A sheet of B2CTe in P3m1 (5 layers) was studied in r2SCAN (remark: doubtful: differences from other cells or methods may come from unequal k-meshes, smearings or other settings), where its electronic density of states near the Fermi level (within about 0.2 eV) equals 0.233 states/eV per atom.
Within PBE, the (110) surface of MoCoSi in F-43m (9.8 Å film) (remark: doubtful) is found to have an electronic density of states near the Fermi level (within about 0.2 eV) of 0.606 states/eV per atom.
Within RPBE, a (100)-oriented ordered Sn0.5Si0.5 surface in #119 (10.7-Å-thick slab) is found to have an electronic density of states near the Fermi level (within about 0.2 eV) of 0.442 states/eV per atom.
Within PBE+D3(BJ), InAuSe2 in #160 is found to have an electronic density of states near the Fermi level (within about 0.2 eV) of 0.215 states/eV per atom and a Fermi velocity averaged over the Fermi surface of 3.480 10⁵ m/s.
a (001)-oriented VNb2Si6 surface in #21 (19.5-Å-thick slab) was studied in r2SCAN, where its electronic density of states near the Fermi level (within about 0.2 eV) equals 0.573 states/eV per atom.
The (110) surface of ZrTiC2 in P4/mmm (9.1 Å film) was studied in LDA, where its electronic density of states near the Fermi level (within about 0.2 eV) equals 0.183 states/eV per atom.
ZrCsBr3 in #194 was studied in PBEsol, where its electronic density of states near the Fermi level (within about 0.2 eV) equals 0.506 states/eV per atom.
a (10-10)-oriented C14 Mn2Ta surface (4.1-Å-thick slab) was studied in PBEsol (remark: doubtful), where its electronic density of states near the Fermi level (within about 0.2 eV) equals 2.160 states/eV per atom.
Within PBEsol, a (111) film of NiAs2 (about 10 Å thick, with P for the outermost As) is found to have an electronic density of states near the Fermi level (within about 0.2 eV) of 0.387 states/eV per atom.
The (11-20) surface of NiAl6 in R-3m (7.1 Å film) was studied in r2SCAN, where its electronic density of states near the Fermi level (within about 0.2 eV) equals 0.422 states/eV per atom.
Within PW91, a (010)-oriented C54 TiSi2 surface in #70 (4.1-Å-thick slab) is found to have an electronic density of states near the Fermi level (within about 0.2 eV) of 0.762 states/eV per atom.
Within PBE+D3(BJ), an isolated sheet of VZrSe2Te2 in #6 (N = 2 layers) is found to have an electronic density of states near the Fermi level (within about 0.2 eV) of 0.508 states/eV per atom, a spin polarization around the Fermi energy of 61.70 % and a maximum spin magnetic moment on a single atom of 1.377 Bohr magnetons.
Within PBEsol, V2CoSe4 in #12 is found to have an electronic density of states near the Fermi level (within about 0.2 eV) of 0.721 states/eV per atom.
Within r2SCAN, Ge5Si2C in P3m1 (remark: doubtful) is found to have an electronic density of states near the Fermi level (within about 0.2 eV) of 0.084 states/eV per atom.
HfSeTe in #156 was studied in vdW-DF-cx, where its electronic density of states near the Fermi level (within about 0.2 eV) equals 0.200 states/eV per atom and its Fermi velocity averaged over the Fermi surface equals 4.108 10⁵ m/s.
FeCeSi in #129 was studied in PBEsol (remark: doubtful), where its electronic density of states near the Fermi level (within about 0.2 eV) equals 1.312 states/eV per atom and its spin polarization around the Fermi energy equals 21.75 %.